Simulation summary

compound & symmetry & system & method & change in net magnetic moment per vacancy [Bohr magnetons] \\
\hline
rubidium lead bismuth selenide (RbPb$_2$BiSe$_4$) & R$\bar{3}$m & neutral V$_{\mathrm{Pb}}$ & r²SCAN+rVV10 & 0.00 \\